First-principles data

crystal  symmetry  system  theory  magnetic moment [μB per atom]
NpAlGa  P6/mmm  superlattice with a 2 + 2 repeat  DFT-PBEsol  1.2